Computed values

compound & symmetry & theory & volume-normalised absorption cross-section of a small spherical particle in water over 400–700 nm [μm²/μm³] & volume-normalised absorption cross-section of a small spherical particle in water over 700–1350 nm [μm²/μm³] \\
\hline
YAgIn & #194 & DFT-r2SCAN & 24 & 7.1 \\
Ni$_2$CuGa & #59 & DFT-r2SCAN & 22 & 5.7 \\
CeRu3B2 & P6/mmm & DFT-r2SCAN & 12 & 4.4 \\
Pr$_2$Co$_2$Al & #71 & DFT-r2SCAN & 16 & 4.5 \\
Ba2C & P4/mmm & DFT-r2SCAN & 43 & 14 \\
BaPd$_2$GaSb & #129 & DFT-r2SCAN & 32 & 6.2 \\
YZrFe$_4$Si$_4$ & #123 & DFT-r2SCAN & 17 & 6.1 \\
WPd$_2$Cu & #160 & DFT-r2SCAN & 13 & 3.8 \\
Hf$_3$Zr$_2$In$_2$ & #12 & DFT-r2SCAN & 15 & 4.9 \\
PrMg & Pm-3m & DFT-r2SCAN & 19 & 4.8 \\
LaPtZn$_2$Ga & #44 & DFT-r2SCAN & 23 & 3.9 \\
Cs$_4$K$_3$BaCl$_8$ & #166 & r2SCAN+rVV10 & 0.85 & 2.9 \\
ScAu$_2$Ga & #194 & DFT-r2SCAN & 15 & 6.4 \\
Ti2Nb3B6 & Cmmm & DFT-r2SCAN & 13 & 5.0 \\
A15 Ta3Au & Pm-3n & DFT-r2SCAN & 12 & 3.8 \\
La$_6$ZnIn$_5$ & #65 & DFT-r2SCAN & 18 & 4.2 \\
Y$_2$Pt$_4$Al$_3$ & #64 & DFT-r2SCAN & 19 & 5.6 \\
IrPdBi$_6$ & #148 & r2SCAN+rVV10 & 13 & 2.8 \\
Y4Ag3Ga & R-3m & DFT-r2SCAN & 21 & 9.3 \\
HfPd$_{12}$Sn$_3$ & #123 & DFT-r2SCAN & 13 & 2.9 \\
SrPdZnSi$_2$ & #119 & DFT-r2SCAN & 15 & 11 \\
MgCu$_5$ & #189 & DFT-r2SCAN & 24 & 1.9 \\
Sr3Fe2RhO9 & P4/mmm & r2SCAN+U & 21 & 15 \\
Mn$_3$Fe & #71 & DFT-r2SCAN & 12 & 3.3 \\
ScZrFeNi & #99 & DFT-r2SCAN & 15 & 5.7 \\
Ti$_3$Co$_2$Pd & #123 & DFT-r2SCAN & 11 & 6.7 \\
BaIr$_2$Ga$_2$B & #123 & DFT-r2SCAN & 14 & 5.8 \\
Zr$_2$NbGe & #123 & DFT-r2SCAN & 12 & 4.5 \\
CaNi$_3$As$_2$ & #12 & DFT-r2SCAN & 23 & 8.1 \\
Y$_2$Pt$_4$AlSn$_3$ & #115 & DFT-r2SCAN & 21 & 7.6 \\
Zr$_6$MnSi$_2$ & #189 & DFT-r2SCAN & 15 & 4.8 \\
TaGeSi & #153 & DFT-r2SCAN & 6.8 & 3.7 \\